{"compound": "C13H14N6O2", "space_group": "P-1", "method": "hybrid DFT (HSE06)", "theoretical band gap [eV]": 4.0}
{"compound": "Na3Cr2TiS6", "space_group": "C2/m", "method": "hybrid DFT (HSE06)", "theoretical band gap [eV]": 2.0}
{"compound": "RhPtCa2O6", "space_group": "C2/m", "method": "hybrid DFT (HSE06)", "theoretical band gap [eV]": 1.6}
{"compound": "MnAl2I8", "space_group": "C2/m", "method": "hybrid DFT (HSE06)", "theoretical band gap [eV]": 3.6}
{"compound": "K3Pm2TmSe6", "space_group": "C2/m", "method": "r²SCAN+rVV10", "remark": "4f levels left out", "theoretical band gap [eV]": 2.2}
{"compound": "VAgCs2Cl6", "space_group": "C2/m", "method": "hybrid DFT (HSE06)", "theoretical band gap [eV]": 2.5}
{"compound": "InTi2Br8", "space_group": "C2/m", "method": "hybrid DFT (HSE06)", "theoretical band gap [eV]": 1.1}
{"compound": "CuFe3P4O16", "space_group": "Pm", "method": "hybrid DFT (HSE06)", "theoretical band gap [eV]": 1.4}
{"compound": "NbNaRbCl6", "space_group": "P-31c", "method": "hybrid DFT (HSE06)", "theoretical band gap [eV]": 1.6}
{"compound": "C6H4Br2ClN", "space_group": "P2_1/c", "method": "hybrid DFT (HSE06)", "theoretical band gap [eV]": 4.1}
{"compound": "C10H6Cl2N2S2", "space_group": "P-1", "method": "hybrid DFT (HSE06)", "theoretical band gap [eV]": 3.2}
{"compound": "SnPt2Mg2", "space_group": "Immm", "method": "hybrid DFT (HSE06)", "theoretical band gap [eV]": 0.0}